Calculated properties

We ran an optimally tuned hybrid (PBE-based, with a spin-orbit correction) on orthorhombic AgHg2BS4 (#31) and found that its calculated Eg,dir − Eg,fund (OT hybrid functional) is 0.00 eV.
We ran r2SCAN+rVV10, for the best-conducting or the mean polarisation on orthorhombic ZrPd2 (#71) (remark: above a zero of ε1 at 1.71 eV that is too damped to count) and found that its energy of the first plasmon for the polarisation of highest conductivity or averaged over polarisations is 10.85 eV.
We ran r²SCAN on rhombohedral Ni4Al3Ge (#146) and found that its ρ is 6.69 g/cm3, its energy above the convex hull of competing phases is 29 meV per atom, its cohesive energy is 4.70 eV per atom and its N(EF) is 0.24 per eV per atom.
We ran r2SCAN+rVV10 on a (120)-oriented surface of orthorhombic K3AuSn4 (#59) and found that its surface formation energy is 0.34 J m-2.